Simulation summary

Compound  Space group  Functional  Cell volume per atom [A^3/atom]
Y3RbTe4  P6_3/mmc  r2SCAN+rVV10  32.6